Computed values

formula, space group, theory, AMSET carrier mobility at an n-type doping level of 10¹⁹ cm⁻³ and T = 600 K [cm²/(V s)]
ordered Bi₂Te₁.₅S₁.₅, "R3m, No. 160", "AMSET without the carriers' screening of phonons (r2SCAN's bands fitted to HSE06's, with spin-orbit coupling)", 20
Cu2AgSnP7, P21, "AMSET without the carriers' screening of phonons (r2SCAN's bands fitted to HSE06's, with spin-orbit coupling)", 131